DFT results

| Formula | System | Theory | Remark | Distance from the projectile to its nearest atom (at 91.7 fs) [Å] | Distance from the projectile to its nearest atom (at 107.9 fs) [Å] | Distance from the projectile to its nearest atom (at 128.3 fs) [Å] | Distance from the projectile to its nearest atom (at 150.7 fs) [Å] | Distance from the projectile to its nearest atom (at 173.1 fs) [Å] |
|---|---|---|---|---|---|---|---|---|
| (100) face of TiN with no adsorbed species | one impact of a neutral 5 eV Cl atom, at normal incidence onto a 0 K slab, trajectory passing 1.08 Å from N at the top and 1.12 Å from Ti 0.2 Å lower, depths measured from the host's highest atom, positive downward, negative above | r²SCAN molecular dynamics | one trajectory, not a mean | 2.94 | 3.22 | 3.57 | 3.91 | 4.25 |